First-principles data

Within PBEsol, BaPb2F6 (Immm, no. 71) is found to have an atomic volume of 17.8 Å³/atom. Sc2SeTe2 (R-3m) was studied in HSE06, where its theoretical smallest direct gap equals 1.753 eV. Within r2SCAN+rVV10, PbSiN2 (I-42d, no. 122) is found to have a heat of formation of -0.50 eV atom⁻¹. Within rVV10, Ag2InGa (P4/mmm, no. 123) (remark: doubtful: it relaxed to a cell whose proportions differ from the given one's by over 8%) is found to have a heat of formation of 0.04 eV atom⁻¹. Mn5Co (P-62m, no. 189) was studied in PBEsol, where its min. optical phonon freq. at Γ (imag. as negative) equals 186.4 cm⁻¹. Within PET-OMat-S (machine-learned potential), CaScAg2Pb2 (P-3m1) (remark: without LO-TO splitting) is found to have an ω_max(Γ) of 188 cm⁻¹. Ba2ZrSnO6 (I4/m, no. 87) was studied in PBEsol, where its cell parameter a equals 5.869 Å, its lattice parameter c equals 8.302 Å, its ρ equals 6.742 g/cc and its mean nearest-neighbour (NN) spacing equals 2.239 Å. Within BEEF-vdW, HfIrGa5 (P4/mmm, no. 123) is found to have a N(E) within ~0.2 eV of EF of 0.402 states/eV per atom. Si2Te3 (P-31m) was studied in r2SCAN+rVV10, where its heat of formation equals 0.00 eV atom⁻¹. When Si2Te3 (P-31c) is measured, the formation enthalpy is -18.6 kcal/mol (298 K). Sr2Sn (Fm-3m, no. 225) (under 2 GPa) was studied in r2SCANh, where its theoretical band gap equals 1.01 eV. Within SevenNet-l3i5 (machine-learned potential), V5Ni (Cmmm) is found to have a min. optical phonon freq. at Γ (imag. as negative) of -64.24 cm⁻¹. Within PET-MAD-S 1.6 (machine-learned potential), NaGaS2 (I-42d, no. 122) is found to have an atomic volume of 22.8 Å³/atom. Mg2Cd2Se3Te (Pm) was studied in r2SCAN, where its heat of formation equals -1.03 eV atom⁻¹. Mg4S3Te (R3m, no. 160) was studied in LDA, where its heat of formation equals -1.23 eV atom⁻¹. WSbO4 (Pnc2) (on the lattice of WBiO4) was studied in r2SCAN, where its N(E) within ~0.4 eV of EF equals 0.282 states/eV per atom and its highest phonon frequency at q = 0 for the cell used in the calculation equals 975.7 cm⁻¹. Within optB88-vdW, K3H2F (Immm, no. 71) (under 1.5 GPa) (remark: without LO-TO splitting) is found to have an ω_max(Γ) of 773 cm⁻¹.